Formula, Symmetry, System, Method, Result
A-type Y2O3, "P-3m1, no. 164", biaxially strained by +1.6% in the (0001) plane, DFT (PBEsol), strain energy 5.908 meV per atom; direction-averaged in-plane stress σ_ip (positive for tension) 4.438 GPa
Hg5CdTe6, "P3m1, no. 156", "+1.6% [0001] uniaxial strain, lateral dimensions fixed", Stillinger-Weber (force field), strain energy 1.776 meV per atom; stress along the uniaxial loading direction (positive for tension) 1.050 GPa
Sn4SSe3, R-3m, -2.4% uniaxial strain along [1-100], DFT (r2SCAN), strain energy 2.979 meV per atom; stress along the uniaxial loading direction (positive for tension) -1.467 GPa
HfSe2, "R-3m, no. 166", biaxially strained by +1.5% in the (0001) plane, SCAN+rVV10, strain energy 4.851 meV per atom; direction-averaged in-plane stress σ_ip (positive for tension) 2.059 GPa
Al5InAs3P3, "P3m1, no. 156", biaxially strained by -2% in the (0001) plane, DFT (PBEsol), strain energy 9.379 meV per atom; direction-averaged in-plane stress σ_ip (positive for tension) -3.438 GPa
Al5In2As6Sb, "R3m, no. 160", biaxially strained by -1.5% in the (0001) plane, r2SCAN+D3(BJ), strain energy 5.244 meV per atom; direction-averaged in-plane stress σ_ip (positive for tension) -2.245 GPa
ThLi2K2O4, "C2/m, no. 12", biaxially strained by -0.75% in the (001) plane, DFT (r2SCAN), strain energy 0.511 meV per atom; direction-averaged in-plane stress σ_ip (positive for tension) -0.678 GPa
Si2CSn, "Fmm2, no. 42", "biaxially strained by +3.6% in the (001) plane, cell otherwise fixed", PET-MAD-S 1.6 (machine-learned potential), strain energy 33.46 meV per atom; direction-averaged in-plane stress σ_ip (positive for tension) 7.492 GPa
enargite Cu3AsS4, -, biaxially strained by +1% in the (100) plane, DFT (r2SCAN), strain energy 1.718 meV per atom; direction-averaged in-plane stress σ_ip (positive for tension) 1.514 GPa
BiBr3, C2/m, +1% biaxial strain in the (001) plane, rVV10, strain energy 0.594 meV per atom; direction-averaged in-plane stress σ_ip (positive for tension) 0.262 GPa
ordered Mg0.5Hg0.5S, "P3m1, no. 156", under uniaxial strain of +1.5% in the [1-100] direction, r2SCAN+D3(BJ), strain energy 0.795 meV per atom; stress along the uniaxial loading direction (positive for tension) 0.719 GPa
PtLaSbO6, "P312, no. 149", biaxially strained by +1.6% in the (0001) plane, DFT (r2SCAN), strain energy 5.713 meV per atom; direction-averaged in-plane stress σ_ip (positive for tension) 4.079 GPa
TlSe-type InGaTe2, I4/mcm, -2% biaxial strain in the (110) plane, HISS, strain energy 4.736 meV per atom; direction-averaged in-plane stress σ_ip (positive for tension) -1.285 GPa
orthorhombic perovskite GaLaO3, -, +2.4% shear deformation between [100] and [010], BEEF-vdW, strain energy 2.136 meV per atom; shearing stress (τ) 2.301 GPa
PdRb2AsP, "P21/m, no. 11", biaxially strained by -1.2% in the (001) plane, PET-MAD-S 1.6 (machine-learned potential), strain energy 0.800 meV per atom; direction-averaged in-plane stress σ_ip (positive for tension) -0.335 GPa
Mo2LaSi2C, "P4/mmm, no. 123", under uniaxial strain of +1.6% in the [110] direction, PET-OMAD-S (machine-learned potential), strain energy 2.355 meV per atom; stress along the uniaxial loading direction (positive for tension) 3.056 GPa
2H-SnS2, -, "-3% [1-100] uniaxial strain, lateral dimensions fixed", PET-OMAD-S+D3(BJ) (machine-learned potential), strain energy 7.980 meV per atom; stress along the uniaxial loading direction (positive for tension) -4.205 GPa
Mg2SnS3O, Cm, +5.4% shear strain between [001] and [010], DFT (r2SCAN), strain energy 3.997 meV per atom; shearing stress (τ) 1.104 GPa
CdI2-type HfS2, -, biaxially strained by +0.5% in the (0001) plane, r2SCAN+D3(BJ), strain energy 0.545 meV per atom; direction-averaged in-plane stress σ_ip (positive for tension) 0.892 GPa
AlIn2BAs4, "Amm2, no. 38", biaxially strained by +0.75% in the (001) plane, r2SCAN+rVV10, strain energy 0.856 meV per atom; direction-averaged in-plane stress σ_ip (positive for tension) 0.795 GPa
wurtzite InP, P63mc, +0.75% uniaxial strain along [1-100], GFN1-xTB (tight binding), strain energy 0.319 meV per atom; stress along the uniaxial loading direction (positive for tension) 0.542 GPa
ordered Ga0.25Al0.75N, "P-4m2, no. 115", biaxially strained by -1.2% in the (001) plane, rSCAN, strain energy 2.647 meV per atom; direction-averaged in-plane stress σ_ip (positive for tension) -3.594 GPa
LiZrPtGa, F-43m, +4.5% biaxial strain in the (001) plane, SCAN+rVV10, strain energy 37.63 meV per atom; direction-averaged in-plane stress σ_ip (positive for tension) 8.555 GPa
PtS, "P42/mmc, no. 131", under uniaxial strain of -1.5% in the [100] direction, PBEsol0+SOC, strain energy 2.202 meV per atom; stress along the uniaxial loading direction (positive for tension) -2.599 GPa
BiAuCa2, "Fm-3m, no. 225", biaxially strained by -1.5% in the (001) plane, r2SCANh, strain energy 4.421 meV per atom; direction-averaged in-plane stress σ_ip (positive for tension) -1.768 GPa
Rh4Sn3Pb5, P-43m, +1.2% uniaxial strain along [110], rMS-RPBEl, strain energy 0.129 meV per atom; stress along the uniaxial loading direction (positive for tension) 0.308 GPa
Al2B2P3As, P3m1, +4.5% shear strain between [0001] and [11-20], PET-OMat-S (machine-learned potential), strain energy 4.880 meV per atom; shearing stress (τ) 1.791 GPa
hexagonal WC, "P-6m2, no. 187", under uniaxial strain of +0.8% in the [0001] direction, SevenNet-0 (machine-learned potential), strain energy 1.311 meV per atom; stress along the uniaxial loading direction (positive for tension) 5.005 GPa
antifluorite Li2Te, -, biaxially strained by -1% in the (001) plane, PBEsol+D3(BJ), strain energy 0.772 meV per atom; direction-averaged in-plane stress σ_ip (positive for tension) -0.576 GPa
BaSb2Al2O7, "R32, no. 155", under uniaxial strain of +2.4% in the [11-20] direction, DFT (r2SCAN), strain energy 2.987 meV per atom; stress along the uniaxial loading direction (positive for tension) 2.382 GPa
RhCoNb10, "C2/m, no. 12", biaxially strained by +1.5% in the (100) plane, PET-OMat-S (machine-learned potential), strain energy 5.555 meV per atom; direction-averaged in-plane stress σ_ip (positive for tension) 3.336 GPa
GeSb2Se2Te2, "R-3m, no. 166", biaxially strained by +2% in the (10-10) plane, PET-OMat-S (machine-learned potential), strain energy 4.760 meV per atom; direction-averaged in-plane stress σ_ip (positive for tension) 1.295 GPa